First-principles data

Within BEEF-vdW, Gd2Si2O7 (P21/c) is found to have a density of 5.86 g/cm³ and an energy above competing phases of 29 meV/atom. In experiments on Gd2Si2O7 (phase not stated), the density is 5.34 g/cm³.
Within r²SCAN, the (112) Tb2NiRh2 surface (Cmce, No. 64) (no spin) is found to have a surface energy of 1.53 J/m².
MgZn3Se4 (I-42m) was studied in HSE, where its calculated least direct gap equals 2.74 eV and its calculated band gap with spin-orbit coupling equals 2.60 eV.
Within r²SCAN, the (011) surface of ZrVW (Imma) is found to have a surface energy of 2.62 J/m².
Within r²SCAN, Rh4Cu (R-3m, No. 166) is found to have a magnetic moment of 0.00 μB per atom.
Within HSE, Mn3Ge5Br16 (Cm, No. 8) is found to have a calculated least direct gap of 3.75 eV and a calculated band gap with spin-orbit coupling of 3.58 eV.
CuHg2GaTe4 (I-42m, No. 121) was studied in r²SCAN+rVV10, where its formation energy equals -0.23 eV per atom.
CdGaSbTe (R3m, No. 160) was studied in G₀W₀@r²SCAN (with r²SCAN's spin-orbit coupling added), where its calculated least direct gap by G0W0 with spin-orbit coupling equals 0.49 eV and its calculated excess of the least direct gap over the band gap by G0W0 with spin-orbit coupling equals 0.00 eV.
Within HSE, NaCl-type BaPo is found to have a calculated band gap of 2.11 eV.
Sr8Al12O24TeSe (P-43m, No. 215) was studied in HSE, where its calculated band gap with spin-orbit coupling equals 3.70 eV, its density equals 3.28 g/cm³ and its energy above competing phases equals 2 meV/atom.
Zr3SnO8 (P1) was studied in r²SCAN, where its density equals 6.07 g/cm³, its energy above competing phases equals 33 meV/atom and its cohesive energy equals 6.83 eV/atom.
Within the study of adsorption in HSE06+D4 (starting from r²SCAN+rVV10's structures), the (010) Cu2CdSnTeS3 surface (Cm, No. 8) is found to have an adsorption energy of O by HSE06+D4 of 1.87 eV, an adsorption energy of S by HSE06+D4 of 0.12 eV and an adsorption energy of O less that of S by HSE06+D4 of 1.747 eV.
Within r²SCAN+U, In2V2O7 (P-1, No. 2) is found to have a density of 5.01 g/cm³.
Within HSE, SrCdO2 (Pnma, No. 62) is found to have a calculated band gap of 2.02 eV.
Within r²SCAN+rVV10, the (111) InSb15Br48 surface (Cm, No. 8) is found to have a surface energy of 0.15 J/m².
the (001) NaV3O7 surface (Pmmn, No. 59) was studied in r²SCAN, where its work function equals 4.14 eV.